First-principles data

Task: estimate the revPBE result for chalcopyrite MgSiN₂ (uniaxial [001] strain of -0.5%) (remark: doubtful: the differences between the cells may be largely numerical noise or rounding).
Answer: reciprocal of the direction-averaged inverse hole effective mass 1.443 m_0